DFT (r2SCAN) gives Cd substituting for Zn in Zn2Al7 (P-31m) (1 in 6) an energy of substitution of 0.5 eV. GAM gives a Pd(Al) center in Pt3Al (I4/mcm, #140) (25% Pd) a near-Fermi-level density of states (DOS, window half-width ≈ 0.4 eV) of 0.968 states/eV per atom. r2SCAN+rVV10 predicts that the (100) surface of Ni3Si (I4/mmm) (8.7 Å film) has a work function Φ of 4.9 eV. hybrid DFT (HSE06) gives the (110) surface of Ti4AgAl5 (P4/mmm) (6.0 Å film) a theoretical energy gap of 0.0 eV. r2SCAN+SOC gives the (1 0 1) surface plane of Nb4GaGe (P4/mcc, #124) (4.0 Å film) (remark: doubtful: it includes the strain energy of another functional's geometry) an E_surf of 2.0 J m-2. DFT-PBEsol predicts that a neutral N(i) center in Sc4AuSeS2 (P2/m, #10) (32-atom cell, from the pure elements) has a ΔEf of -0.3 eV. DFT (r2SCAN) gives an In(Ag) center (site 6 of 6) in Ag2Cu (P3m1, #156) (1 in 24) a near-Fermi-level density of states (DOS, window half-width ≈ 0.4 eV) of 0.284 states/eV per atom. SevenNet-l3i5 (machine-learned potential) gives La3PAs2 (Immm, #71) a modulus of rigidity (Hill average) of 34.38 GPa, a Hill Young's modulus EH of 88.32 GPa, a Poisson's ratio νH in the Hill approximation of 0.284, a speed of sound (longitudinal, polycrystalline) of 4.475 km/s, an aggregate shear-wave velocity VS of 2.456 km/s and a Debye temperature (elastic) of 265.3 K. DFT-PBEsol predicts that Pd6AgAl2 (Fmmm, #69) has a Debye temperature (elastic) of 308.6 K. PBEsol+D3(BJ) predicts that the (1 1 0) surface plane of KCuH2 (C2/m, #12) (4.2 Å film) (remark: doubtful: it includes the strain energy of another functional's geometry) has an E_surf of 0.6 J m-2. DFT-PBEsol gives a neutral Zr(Sc) center (6-fold site) in Sc2Zr3Zn2 (R3m, #160) (28-atom cell) a near-Fermi-level density of states (DOS, window half-width ≈ 0.4 eV) of 0.786 states/eV per atom. rMS-RPBEl predicts that Mg2YPd4Al (R-3m, #166) (remark: doubtful: it includes the strain energy of another functional's geometry) has a ΔHf of -0.8 eV/atom. DFT (LDA) gives a neutral Se(i) center in bismuth selenide (R-3c, #167) (30-atom cell, Se-rich) (remark: doubtful: it includes the strain energy of another functional's geometry) a ΔEf of 0.5 eV. r2SCAN+SOC gives Ag7CuAu (Cm) a volume of 17 Å³ per atom. DFT (r2SCAN) gives the (1 1 0) surface plane of Zr3Te (P4/mmm, #123) (10.5 Å film) an E_surf of 1.3 J m-2. PBEsol+DMFT predicts that D03 triiron silicide has a max. long-lived d moment (PM state) of 2.358 μ_B and a maximum short-time (τ = 0) d-shell moment of 2.619 μ_B. DFT (r2SCAN) predicts that Al2SiSe (I-42d, #122) has an a-axis length of 5.703 angstrom, a lattice parameter c of 11.53 angstrom, a ρ_calc of 2.853 g/cm^3, an average nearest-neighbor distance of 2.447 angstrom and a minimum interatomic distance of 2.414 angstrom. PET-OMat-S (machine-learned potential) gives a Ti(Co) center in χ-WCo3 (1 in 18) an energy of substitution of 0.6 eV. DFT-PBEsol gives Ga substituting for Al in SrScPd2Al (I-4m2) (1 in 5) an energy of substitution of 0.0 eV. DFT (r2SCAN) predicts that a neutral Al(Zn) center in ZnAl (P4/nmm, #129) (32-atom cell, Al-rich) has a ΔEf of 0.1 eV. hybrid DFT (HSE06) predicts that the (010) surface of MnCoAlB2 (Amm2) (7.2 Å film) has a net magnetization of 0.7 μB per atom. HSE06+D3(BJ) predicts that WMo4S4Se6 (Cm, #8) has a theoretical minimum vertical band gap of 1.986 eV. PET-OMAD-S (machine-learned potential) gives a neutral Ru interstitial in RuAgSn4 (Fmmm) (24-atom cell, from the pure elements) a ΔEf of 0.9 eV. WC gives the (0 0 1) surface plane of low-cristobalite beryllium fluoride (5.0 Å film) (remark: doubtful: it includes the strain energy of another functional's geometry) an E_surf of 1.0 J m-2.